orthorhombic Si<sub>2</sub>CN<sub>4</sub> (space group Aea2), In<sub>Si</sub> center; HSE; distance between In and its nearest neighbor N in the 0 charge state 2.02 angstrom; off-center displacement of In (charge state 0) 0.47 angstrom; distance between In and its nearest neighbor N in the -1 charge state 2.05 angstrom; off-center displacement of In (charge state -1) 0.35 angstrom; distance between In and its nearest neighbor N in the -3 charge state 2.32 angstrom; off-center displacement of In (charge state -3) 0.99 angstrom
ScAl7N8 (space group Cm), In on Al's site, an ordered alloy, on the 2a site with 4 N neighbours at a mean 1.91 Å; DD-RSH-CAM (remark: this charge state isn't settled); distance between In and its nearest neighbor N in the -2 charge state 2.20 angstrom; off-center displacement of In (charge state -2) 0.15 angstrom
cubic BN (space group F-43m), In<sub>B</sub> center; DD-RSH-CAM (remark: this charge state isn't settled); distance between In and its nearest neighbor N in the +2 charge state 1.91 angstrom; off-center displacement of In (charge state +2) 0.00 angstrom; distance between In and its nearest neighbor N in the 0 charge state 1.90 angstrom; off-center displacement of In (charge state 0) 0.01 angstrom
YAl3N4 (space group Cm), In on Y's site, an ordered alloy; DD-RSH-CAM (remark: this charge state isn't settled); distance between In and its nearest neighbor N in the +1 charge state 2.07 angstrom; off-center displacement of In (charge state +1) 0.17 angstrom; distance between In and its nearest neighbor N in the 0 charge state 2.07 angstrom; off-center displacement of In (charge state 0) 0.05 angstrom
Al7BN8 (space group Cm), In on Al's site, an ordered alloy, on the 4b site with 4 N neighbours at a mean 1.90 Å; r²SCAN; distance between In and its nearest neighbor N in the +2 charge state 2.01 angstrom; off-center displacement of In (charge state +2) 0.32 angstrom; distance between In and its nearest neighbor N in the 0 charge state 2.07 angstrom; off-center displacement of In (charge state 0) 0.04 angstrom; distance between In and its nearest neighbor N in the -1 charge state 2.11 angstrom; off-center displacement of In (charge state -1) 0.15 angstrom
monoclinic GaAl<sub>7</sub>N<sub>8</sub> (space group Cm), In<sub>Al</sub> center, an ordered alloy, on the 2a site with 4 N neighbours at a mean 1.90 Å; DD-RSH-CAM; distance between In and its nearest neighbor N in the 0 charge state 2.09 angstrom; off-center displacement of In (charge state 0) 0.00 angstrom